Simulation summary

According to HSE06 on r²SCAN+rVV10 geometries, HfS2, P-3m1 phase, with 2.08% of S replaced by N (6.2 × 10^20 cm^-3) (periodically doped bulk layered solid, neutral dopants, cell held at the pristine r2SCAN+rVV10 size and shape, no spin-orbit interaction) (remark: not checked against measurements) has a hole–dopant scattering potential (rms matrix element × cell volume) for states 0.58 Å⁻¹ apart and 0.04 eV from the band edge of 36 eV Å³.